First-principles data

Task: estimate the AM05 result for TiTaO4 [P2/c].
Answer: DOS within ~0.4 eV of EF 0.433 states/eV per atom, near-EF spin polarization 65.65 % and highest spin magnetic moment among all atomic sites 0.803 Bohr magnetons

Task: estimate the WC result for Ag2BiGaSe4 [P1] (Cm site ordering).
Answer: DOS within ~0.4 eV of EF 0.218 states/eV per atom

Q: What does DFT-PBEsol give for CaEu2Al6Ge6 [P-31m] ((0001) in-plane biaxial strain of -1.5%)?
A: The DOS within ~0.4 eV of EF is 1.025 states/eV per atom, the near-EF spin polarization is 87.76 %, the highest spin magnetic moment among all atomic sites is 6.517 Bohr magnetons, the strain-induced change in total energy is 4.635 meV/atom and the average in-plane stress (σxx + σyy)/2 (tensile > 0) is -2.338 GPa.

Q: What does hybrid DFT (HSE06) give for MgMnRu2 [R-3m] ((0001)-plane biaxial strain: +3%, cell clamped out of plane)?
A: The DOS within ~0.4 eV of EF is 0.625 states/eV per atom, the near-EF spin polarization is -30.46 % and the highest spin magnetic moment among all atomic sites is 3.934 Bohr magnetons.

Task: estimate the vdW-DF2 result for VAu2 [Cmcm] (+3.6% biaxial strain in the (010) plane).
Answer: DOS within ~0.4 eV of EF 0.882 states/eV per atom and highest spin magnetic moment among all atomic sites 2.314 Bohr magnetons

Task: estimate the MS-PBEl result for ZnHg3P8 [C2/m].
Answer: DOS within ~0.4 eV of EF 0.160 states/eV per atom

Q: What does revTPSS give for Nb3MoSe2Te6 [P3m1]?
A: The DOS within ~0.4 eV of EF is 0.669 states/eV per atom.

Task: estimate the hybrid DFT (HSE06) result for LuCu6O8 [Fm-3m].
Answer: DOS within ~0.4 eV of EF 0.333 states/eV per atom

Task: estimate the DFT-PBEsol result for GeSc2S2Te2 [Pmm2] (at a pressure of 0.5 GPa) (remark: doubtful).
Answer: DOS within ~0.4 eV of EF 0.132 states/eV per atom

Task: estimate the DFT (r2SCAN) result for MnAl [P4/mmm] (spins parallel).
Answer: DOS within ~0.4 eV of EF 0.521 states/eV per atom, near-EF spin polarization -42.30 % and highest spin magnetic moment among all atomic sites 2.791 Bohr magnetons
Experiment gives MnAl (τ, P4/mmm) an ordered moment of 1.94 μB (for Mn).

Task: estimate the TM result for MgCdSc3Ag [I4/mmm] (+1% biaxial strain in the (110) plane).
Answer: DOS within ~0.4 eV of EF 0.983 states/eV per atom

Q: What does r2SCAN+D3(BJ)-ATM give for VWS3Se [P3m1] (at a pressure of 4 GPa)?
A: The DOS within ~0.4 eV of EF is 0.186 states/eV per atom, the near-EF spin polarization is -49.32 % and the highest spin magnetic moment among all atomic sites is 0.891 Bohr magnetons.

Q: What does hybrid DFT (HSE06) give for Sc8SnSi3N2 [Amm2]?
A: The DOS within ~0.4 eV of EF is 0.574 states/eV per atom.

Task: estimate the DFT (r2SCAN) result for Ge8Bi2AsP3 [Pm].
Answer: DOS within ~0.4 eV of EF 0.333 states/eV per atom

Q: What does vdW-DF-cx give for CrMoP2 [P-3m1]?
A: The DOS within ~0.4 eV of EF is 0.561 states/eV per atom.

Task: estimate the DFT-PBEsol result for Sc3CoAg2 [Cmmm] (+2.4% biaxial strain in the (001) plane, other dimensions held).
Answer: DOS within ~0.4 eV of EF 0.814 states/eV per atom, strain-induced change in total energy 13.10 meV/atom and average in-plane stress (σxx + σyy)/2 (tensile > 0) 4.825 GPa